According to HSE, Ti3InS6 (R-3) has a calculated band gap of 0.0 eV. According to HSE, KAsF₆ (010) (C2/m, #12) (film thickness 15.4 Å) has a calculated band gap of 8.3 eV. According to PBEsol+DMFT, a (101) film of CrAl₄ (~12 Å thick ({215} of the parent tetragonal lattice)) has a calculated band gap of 0.0 eV. According to optB86b-vdW, InAlAsSb (110) (Pmn2₁, #31) (film thickness 11.2 Å) has a calculated band gap of 1.0 eV. According to SCAN+rVV10, MgSc₃Pd₂ (P4/mmm, #123) has a calculated band gap of 0.0 eV. According to r²SCAN, SrPt₃Si₂ (101̄0) (P6₃/mmc, #194) (film thickness 7.2 Å) has a calculated band gap of 0.0 eV. At the HSE level, CdSnAsSb (R3m, #160) shows a calculated band gap of 0.0 eV. According to HSE, Mn₃Ga₂Al (100) (Cmmm, #65) (film thickness 7.6 Å) has a calculated band gap of 0.0 eV. According to r2SCAN+rVV10, Sr₂LaO₃ (C2/m, #12) has a calculated band gap of 0.0 eV. According to HISS, Cd₂HgSSe₂ (112̄0) (P3m1, #156) (film thickness 8.5 Å) has a calculated band gap of 2.3 eV. According to r²SCAN, CsInBr3 (P-1) has a calculated band gap of 3.1 eV. According to HSEsol, Sr₂ScBiO₆ (112̄0) (R3̄, #148) (film thickness 11.6 Å) has a calculated band gap of 2.9 eV. At the HSE level, IrNi₃ (110) (P4/mmm, #123) (film thickness 11.0 Å) shows a calculated band gap of 0.0 eV. At the HSEsol level, NbNi₂ (110) (Cmcm, #63) (film thickness 7.7 Å) shows a calculated band gap of 0.0 eV. At the r²SCAN level, CaPd₂In₇ (100) (I4/mmm, #139) (film thickness 4.6 Å) shows a calculated band gap of 0.0 eV. At the rMS-RPBEl level, a (100) slab of hashemite (BaCrO₄) (film thickness 9.0 Å) shows a calculated band gap of 2.8 eV. When bulk BaCrO4 (Pnma) is measured, the band gap is 2.6 eV.